transition-state theory on rev-vdW-DF2//r²SCAN+rVV10 (no better than guessing on published processes) gives the initial uptake of MoCl5 after the inhibitor C6H6 (100 Pa; a layer with a one-molecule gap in each cell wherever it stays) on clean Mo(110) vs. amorphous SiO₂ with 4.1 OH/nm² (P_prec = 10 Pa) (remark: this method missed its lab check on sticking probabilities; first steps on ideal surfaces, not a film's selectivity; one patch of a glass that a learned potential made; the slab has a lower form; this approach missed its lab check on selectivity; uptake on Mo(110) may be too high; uptake on SiO2 may be too low) an orders of magnitude by which uptake on Mo(110) is faster than on SiO₂ at 250 °C of 2.0, an orders of magnitude by which uptake on Mo(110) is faster than on SiO₂ at 400 °C of 2.5 and an orders of magnitude by which uptake on Mo(110) is faster than on SiO₂ at 550 °C of 2.8.